Computed values

formula & space group & case & theory & remark & Eb to the dislocation (Eb > 0 attractive), EF at midgap, q_core = 0, q_bulk = -1 [eV] \\
\hline
silicon (Si) & #227 & Fe_Si at a 60-degree perfect dislocation, Burgers vector 1/2⟨110⟩, line along ⟨110⟩, glide plane (111), core structure: glide set, with a 5/7 ring and its core atoms paired along the line, one defect per 15.4 Å of line & r2SCAN & this method missed its lab check; the clean dislocation would itself be charged & 1.54 \\